Within DFT (r2SCAN), La4InN in Cmcm is found to have a hyperbolic spectral bandwidth Δ(ħω) of 0.00 eV and a ⟨ε2^inter⟩ (800–2500 nm) of 33.